Simulation summary

| Formula | Symmetry | Method | V/N [Å3/atom] |
|---|---|---|---|
| In3AlP4 | P-43m | r²SCAN | 24.3 |
| Y3Cu3Sb4 | I-43d, No. 220 | r2SCAN0 | 21.8 |
| Sc2RhGa | Fm-3m, No. 225 | r²SCAN | 17.7 |
| ScTi4N5 | I4/m, No. 87 | r²SCAN | 9.8 |
| Mg3Nb2O8 | Cmce | r2SCAN+rVV10 | 11.8 |
| Sc3InO | Pm-3m, No. 221 | r2SCAN+rVV10 | 17.3 |
| AuAlSeS | I2_12_12_1, No. 24 | r²SCAN | 22.4 |
| MnZnGa | P6_3/mmc, No. 194 | r2SCAN+rVV10 | 14.3 |
| Fe2Co3Si | Cmmm, No. 65 | r²SCAN | 11.2 |
| AgCuHgSiSe4 | I-4, No. 82 | HSE06+D3 | 23.1 |
| Co2Al2Si | P-3m1, No. 164 | r²SCAN | 12.7 |
| Li2CuIn | F-43m | r²SCAN | 15.5 |